DFT results

[DFT-PBEsol] monoclinic Cu8RuCoPt4 (P2/m, No. 10): average nearest-neighbor distance at the 12-coordinate Ru site = 2.603 Å
[DFT-r2SCAN] monoclinic Ni5Pt4Ru2Fe2 (Cm, No. 8): average nearest-neighbor distance at the 12-coordinate Ru site = 2.643 Å
[DFT-r2SCAN] monoclinic Cu4AgRu3 (Cm, No. 8): average nearest-neighbor distance at the 12-coordinate Ru site = 2.649 Å
[DFT-r2SCAN] monoclinic NiMn2PdPt2Ru2 (C2/m, No. 12) (remark: doubtful): average nearest-neighbor distance at the 12-coordinate Ru site = 2.695 Å
[DFT-r2SCAN] monoclinic NiRu3W2 (Cm, No. 8): average nearest-neighbor distance at the 12-coordinate Ru site = 2.699 Å
[DFT-r2SCAN] monoclinic Ni3Co4Ru (C2/m, No. 12): average nearest-neighbor distance at the 12-coordinate Ru site = 2.528 Å
[DFT-PBEsol] MnRuPt2Ni2 (P2/m): average nearest-neighbor distance at the 12-coordinate Ru site = 2.618 Å
[DFT-r2SCAN] monoclinic RuNi3Nb8 (C2/m, No. 12): average nearest-neighbor distance at the 12-coordinate Ru site = 2.751 Å
[DFT-r2SCAN] monoclinic Co16RuFe (C2/m, No. 12): average nearest-neighbor distance at the 12-coordinate Ru site = 2.544 Å
[DFT-r2SCAN] monoclinic Pd5Ru (C2/m, No. 12): average nearest-neighbor distance at the 12-coordinate Ru site = 2.743 Å